{"formula": "bond scission step MoON* → MoO* + N* on the Mo/N-terminated (001) facet of β-Mo2N", "xc": "optB88-vdW//rev-vdW-DF2", "remark": "this method puts whole depositions too far uphill", "energy change of the surface reaction, each species adsorbed on its own [eV]": 0.31}